Computed values

bare Ru(0001) vs. a-SiO$_{2}$ (4.1 OH/nm²), initial uptake of tricarbonyl(trimethylenemethane)ruthenium after the inhibitor butylamine (100 Pa; a full layer wherever it stays), precursor partial pressure 10 Pa by transition-state theory on r2SCAN+rVV10 (no better than guessing on published processes) (remark: this method missed its lab check on sticking probabilities; first steps on ideal surfaces, not a film's selectivity; one patch of a glass that a learned potential made; the limits are for a further step that takes 1 s or no time; the reference surface relaxed to a lower form; the slab has a lower form; this approach missed its lab check on selectivity; uptake on Ru(0001) is rough) => lower limit of log10 of the uptake-rate ratio Ru(0001)/SiO$_{2}$ at 250 °C 5.3, lower limit of log10 of the uptake-rate ratio Ru(0001)/SiO$_{2}$ at 350 °C 4.5, upper limit of log10 of the uptake rate on Ru(0001) over that on SiO$_{2}$ at 250 °C 6.8, upper limit of log10 of the uptake rate on Ru(0001) over that on SiO$_{2}$ at 350 °C 7.8